PET-MAD-S 1.6+D3(BJ) (machine-learned potential) gives monoclinic ordered Al0.875In0.125P0.75As0.25 (C2) a shear modulus (Hill average) of 42.79 GPa, a Young's modulus (Hill average) of 108.1 GPa, a highest zone-centre vibration of the computed cell of 457.6 cm⁻¹ and an energy of mixing from In4P3As and Al4P3As in the I212121 structure of 7.546 meV/atom. MACE-MPA-0+D3(BJ) (machine-learned potential) gives monoclinic ordered InSe0.75S0.25 (Cm) a shear modulus (Hill average) of 16.84 GPa and a Young's modulus (Hill average) of 42.41 GPa. MACE-MPA-0+D3(BJ) (machine-learned potential) gives triclinic Te3SeO12 (P-1) a shear modulus (Hill average) of 87.15 GPa, a Young's modulus (Hill average) of 210.4 GPa, a highest zone-centre vibration of the computed cell of 794.2 cm⁻¹, an energy of mixing from TeO3 and SeO3 in the Pnma structure of 9.543 meV/atom, a Poisson's ratio (Hill average) of 0.207 and a longitudinal speed of sound in a polycrystal of 6.353 km/s. PET-MAD-S 1.6 (machine-learned potential) gives rock-salt InN a shear modulus (Hill average) of 105.9 GPa, a Young's modulus (Hill average) of 267.3 GPa, an elastic constant C11 of 286.6 GPa, an elastic constant C12 of 137.9 GPa, an elastic constant C44 of 134.2 GPa and a Poisson's ratio (Hill average) of 0.262. PBEsol gives tetragonal ordered Sr0.5Ca0.5Au2O4 (I-4) a shear modulus (Hill average) of 46.83 GPa, a Young's modulus (Hill average) of 122.8 GPa, a highest zone-centre vibration of the computed cell of 621.9 cm⁻¹, an energy of mixing from SrAu2O4 and CaAu2O4 in the I41/a structure of 3.127 meV/atom, a Poisson's ratio (Hill average) of 0.311 and a longitudinal speed of sound in a polycrystal of 4.288 km/s. Stillinger-Weber (force field) gives trigonal ordered Hg0.5Zn0.5Se (P3m1) a shear modulus (Hill average) of 22.50 GPa, a Young's modulus (Hill average) of 59.87 GPa, an elastic constant C11 of 100.4 GPa, an elastic constant C12 of 47.17 GPa, an elastic constant C13 of 38.56 GPa and an elastic constant C33 of 84.46 GPa. MACE-MPA-0+D3(BJ) (machine-learned potential) gives trigonal Sr3Si6N2O12 (P-3) a shear modulus (Hill average) of 40.14 GPa, a Young's modulus (Hill average) of 101.8 GPa, an elastic constant C11 of 163.7 GPa, an elastic constant C12 of 64.44 GPa, an elastic constant C13 of 31.58 GPa and an elastic constant C33 of 104.8 GPa. PET-OMat-S (machine-learned potential) gives monoclinic ordered AlAs0.75P0.25 (Cm) a shear modulus (Hill average) of 41.69 GPa, a Young's modulus (Hill average) of 104.1 GPa, a highest zone-centre vibration of the computed cell of 397.9 cm⁻¹, an energy of mixing from AlAs and AlP in the P63mc structure of 5.519 meV/atom, a Poisson's ratio (Hill average) of 0.248 and a Vickers hardness (empirical estimate) of 6.295 GPa. MACE-MPA-0 (machine-learned potential) gives monoclinic Al4B2O (Cm) a shear modulus (Hill average) of 28.87 GPa, a Young's modulus (Hill average) of 77.04 GPa, a highest zone-centre vibration of the computed cell of 770.1 cm⁻¹, an energy of mixing from B6O and Al6O in the R-3m structure of 175.6 meV/atom, a Poisson's ratio (Hill average) of 0.334 and a longitudinal speed of sound in a polycrystal of 7.023 km/s. PBE+D3(BJ) gives tetragonal ordered Mg0.5Cd0.5O (P4/mmm) a shear modulus (Hill average) of 71.45 GPa, a Young's modulus (Hill average) of 182.4 GPa, an energy of mixing from CdO and MgO in the Fm-3m structure of 139.9 meV/atom, a Poisson's ratio (Hill average) of 0.276, a longitudinal speed of sound in a polycrystal of 6.242 km/s and a transverse speed of sound in a polycrystal of 3.471 km/s. LDA predicts that tetragonal Cs3TaO8 (I-42m) has a shear modulus (Hill average) of 14.20 GPa, a Young's modulus (Hill average) of 38.07 GPa, an elastic constant C11 of 81.97 GPa, an elastic constant C12 of 32.67 GPa, an elastic constant C13 of 20.14 GPa and an elastic constant C33 of 57.65 GPa. SevenNet-l3i5 (machine-learned potential) gives monoclinic HfVO4 (P2_1/m) a shear modulus (Hill average) of 24.32 GPa, a Young's modulus (Hill average) of 67.78 GPa and a highest zone-centre vibration of the computed cell of 854.9 cm⁻¹.